First-principles data

r2SCAN+rVV10 gives BaCaHgP2 [#36] an average Bader volume per Ba atom of 28.0 Å^3, an average Bader volume per Ca atom of 13.7 Å^3, an average Bader volume per Hg atom of 25.4 Å^3 and an average Bader volume per P atom of 31.5 Å^3.
r2SCAN+rVV10 gives C3H5Cl3MnN2 [#15] an average Bader volume per Mn atom of 11.2 Å^3, an average Bader volume per C atom of 11.0 Å^3, an average Bader volume per N atom of 12.1 Å^3, an average Bader volume per H atom of 4.7 Å^3 and an average Bader volume per Cl atom of 29.9 Å^3.
r2SCAN+rVV10 gives NPSr6 [#12] an average Bader volume per Sr atom of 36.9 Å^3, an average Bader volume per P atom of 46.2 Å^3 and an average Bader volume per N atom of 24.3 Å^3.
r2SCAN predicts that TaWZn4 [#216] has an average Bader volume per Ta atom of 15.6 Å^3, an average Bader volume per W atom of 19.0 Å^3 and an average Bader volume per Zn atom of 12.4 Å^3.
r2SCAN+U gives AgCo4Cu3O12 [#204] an average Bader volume per Ag atom of 13.0 Å^3, an average Bader volume per Cu atom of 8.2 Å^3, an average Bader volume per Co atom of 6.9 Å^3 and an average Bader volume per O atom of 9.4 Å^3.
r2SCAN predicts that Ni7P4Sc3 [#12] has an average Bader volume per Sc atom of 9.8 Å^3, an average Bader volume per Ni atom of 11.9 Å^3 and an average Bader volume per P atom of 16.1 Å^3.
r2SCAN predicts that Ni7V6 [#166] has an average Bader volume per V atom of 11.1 Å^3 and an average Bader volume per Ni atom of 12.4 Å^3.
r2SCAN+U predicts that Cs2F6KMn [#139] has an average Bader volume per Cs atom of 33.7 Å^3, an average Bader volume per K atom of 17.9 Å^3, an average Bader volume per Mn atom of 7.5 Å^3 and an average Bader volume per F atom of 15.3 Å^3.